First-principles data

With DFT-r2SCAN, we obtain for intermetallic Ta2W2Ru (space group I4/mmm, tetragonal) a calculated E_g of 0.00 eV.

With r2SCAN+SOC, we obtain for the chromium germanide Cr7Ge (space group Pm-3, cubic) a calculated E_g of 0.00 eV.

Calculations on the scandium indium aluminum nitride ScInAl2N4 (space group Cmmm, orthorhombic) (under 3 GPa pressure) with mBJ yield a calculated E_g of 3.08 eV.

Calculations on ordered SnS0.5Te0.5 (space group Amm2, orthorhombic) with DFT (LDA) yield a calculated E_g of 0.00 eV.